Within r²SCAN, fluorcaphite (SrCa4(PO4)3F) is found to have a conduction-band effective mass of 0.53 m0.
Within r²SCAN, RbNa2GeF8 (P2/m, #10) is found to have a conduction-band effective mass of 16.00 m0.
Within r2SCAN+rVV10, KSn2I5 (I4/mcm, #140) is found to have a conduction-band effective mass of 0.31 m0.
Within r2SCAN+rVV10, IrV2S6 (P-1, #2) is found to have a conduction-band effective mass of 6.50 m0.